DFT results

r²SCAN+D4 run on (011) YAlC surface (#63) finished: surface energy σ = 1.52 J m⁻²